DFT results

TaNbCN (space group P3m1), (11-20) surface, 4.5 Å film / GGA-PBE / density of states within about 0.2 eV of the Fermi level: 0.709 states/eV per atom
Zn3SSe2 (space group P3m1), neutral S vacancy, 24-atom cell / GGA-PBE / mean outward shift of the defect site's first shell of neighbours: -0.158 Å / largest shift of a host atom: 0.711 Å
monoclinic Hf4CN3 (space group C2/m) / r²SCAN / volume: 12 Å³ per atom
orthorhombic HfSnZr2O6S2 (space group Fmm2) / GGA-PBEsol / lattice constant a: 7.256 Å / lattice constant b: 7.523 Å / lattice constant c: 12.71 Å
chalcopyrite CdGeAs2 (space group I-42d), (110) surface, 6.4 Å film / HSE06 / calculated band gap: 1.0 eV; vs experiment: bulk CdGeAs2 (chalcopyrite, I-42d): band gap = 0.55 eV
Mo2WO9 (space group Cmmm) / GGA-PBEsol (remark: doubtful: the cell and its end members may not have kept one structure) / energy of mixing from WO3 and MoO3 in the P6/mmm structure: 0.970 meV/atom
rhombohedral MnCu (11-20) surface (space group R-3m), t_film = 5.1 Å / GGA-PBE (remark: not the ground state) / mean distance to the nearest neighbour: 2.515 Å / distance between the film's outermost nuclei: 4.197 Å / shortest distance between two atoms: 2.453 Å
orthorhombic MgCdZn3Se5 (100) surface (space group Imm2), t_film = 4.1 Å / BLYP (remark: doubtful: it includes the strain energy of another functional's geometry) / surface energy: 0.2 J/m²